r2SCAN gives InWN$_3$ in R-3m, No. 166 a theoretical band gap of 2.07 eV.
r2SCAN gives CaPbSb$_2$O$_8$ in Imm2, No. 44 a volume of 12.9 Å³/atom.
r2SCAN predicts that the (110) surface of Mn$_2$C in Pbcn, No. 60 has a surface energy of 1.97 J/m2.
r2SCAN gives NiSi5 in P-3m1 a volume of 17.2 Å³/atom.
When FeVO4 (P-1) is measured, the optical gap is 2.1 eV. r²SCANh predicts that FeVO$_4$ in Cc, No. 9 has a theoretical band gap of 2.53 eV.
r²SCAN+rVV10 predicts that Ni$_4$AgZn$_4$Al in P4/m, No. 83 has a bulk modulus of 161 GPa.
PBEsol+DMFT at 600 K with a fixed double counting gives Co$_6$Ir$_2$B in P4$_2$/m, No. 84 (double counting: fixed, bands: pbesol, kelvin: 600) a magnetic ions' share of the states at the poorer edge of the gap by DMFT, taken as 0 if there is no gap or a wide band sets it of 0.00 % and a mean lasting moment of the Co atoms by DMFT of 1.07 μB.
r²SCAN+rVV10 predicts that TiMnAuP in P4/nmm, No. 129 (remark: the magnetic order is undecided) has a largest atomic moment of 2.02 μB, a magnetisation of 0.00 T, a size of the spin polarisation at Fermi level of 0.00 % and a lead of parallel spins over the best other order of 0.0 meV per magnetic atom.
r²SCAN+rVV10 gives TiV$_2$S$_7$ in P2$_1$/m, No. 11 (remark: the magnetic order is undecided) a net magnetic moment of 0.20 μB/atom.
r²SCAN+rVV10 gives Rb$_2$PtC$_2$ in P-3m1, No. 164 a net magnetic moment of 0.00 μB/atom.
r2SCAN gives LaVAl2 in Pmmn a net magnetic moment of 0.00 μB/atom.
r2SCAN gives Ti3CrCo4Si4 in P-62m a formation energy of -0.62 eV/atom.
r2SCAN predicts that Mg$_2$MnAl$_3$ in R-3m, No. 166 has a bulk modulus of 71 GPa.
r2SCAN gives Sr$_3$Y$_2$Si$_3$ in Fmm2, No. 42 a net magnetic moment of 0.00 μB/atom.
r²SCAN+rVV10 predicts that Ni3GeS5 in P21/m has a net magnetic moment of 0.06 μB/atom.
r²SCAN+rVV10 gives LaCuSiTe$_4$ in P4/nbm, No. 125 a theoretical band gap of 0.44 eV.
r2SCAN predicts that YScO2 in R-3m has a formation energy of -3.04 eV/atom.
r2SCAN predicts that SmPd₃Al₉ in R32 has a density of 5.15 g/cm³, an energy above competing phases of -12 meV/atom and a states at Fermi level of 0.16 per eV per atom.
r2SCAN gives LiCaP in P4/nmm a net magnetic moment of 0.00 μB/atom.
r²SCAN+DMFT at 600 K with a fixed double counting gives full-Heusler Mn$_2$VSi (double counting: fixed, bands: r2scan, kelvin: 600) a magnetic ions' share of the states at the poorer edge of the gap by DMFT, taken as 0 if there is no gap or a wide band sets it of 0.00 %.
r²SCAN+rVV10 gives the (111) surface of Sr$_2$HfS$_4$ in Pbam, No. 55 an ionization energy of 4.72 eV.
r2SCAN predicts that SrGaRuO$_5$ in C2/c, No. 15 has a density of 5.44 g/cm³, an energy above competing phases of 11 meV/atom and a cohesive energy of 5.15 eV/atom.
r²SCAN+U+rVV10 predicts that BiNi$_2$TiO$_6$ in Pbcn, No. 60 has a net magnetic moment of 0.00 μB/atom.
r²SCAN+rVV10 predicts that the (02-21) surface of PbBiTe$_3$ in R-3, No. 148 has a surface energy of 0.14 J/m2.
r²SCAN+rVV10 gives the (331) surface of TiMnRuGa in F-43m, No. 216 a surface energy of 2.20 J/m2.
r²SCAN+rVV10 gives Be$_3$Bi$_2$P$_4$ in P2$_1$/m, No. 11 a volume of 19.1 Å³/atom.
r2SCAN gives YThCoC$_2$ in I4mm, No. 107 a shear modulus of 66 GPa and a Young's modulus of 167 GPa.
r2SCAN gives CuIn3Si2 in P1 a formation energy of 0.02 eV/atom.
r²SCAN+rVV10 gives Al2NbVTe6 in C2/m a volume of 28.7 Å³/atom.
r²SCAN+rVV10 gives MoOCl2 in C2/m (remark: the magnetic order is undecided) a largest atomic moment of 0.34 μB, a magnetisation of 0.00 T, a size of the spin polarisation at Fermi level of 0.00 % and a lead of parallel spins over the best other order of -4 meV per magnetic atom.
r2SCAN gives TaVGe$_2$ in P2$_1$, No. 4 a volume of 15.6 Å³/atom.
r2SCAN gives MgBe$_8$P$_6$ in R-3m, No. 166 a volume of 13.6 Å³/atom.